SrMg2Sb2 (space group #139) by r2SCAN → highest zone-centre vibration of the computed cell 315.8 cm⁻¹